Computed values

With r2SCAN molecular dynamics, we obtain for a recoiling Sb atom in AlSb (space group F-43m) (bonded to 4 Al, 144-atom cell at 0 K, kicked along [1 0.08 0.09], 55° from pointing at a bonded neighbour, on a line that passes 1.6 Å from the Al atom 4.9 Å ahead, one trajectory after a recoil of 14.3 eV) a number of vacant Al sites left of 0.00, a number of vacant Sb sites left of 1, a number of atoms left out of place (interstitial, shifted or on another element's site) of 3, a number of atoms that took a like atom's site of 0.00 and a final distance of the struck atom from its site of 5.1 Å.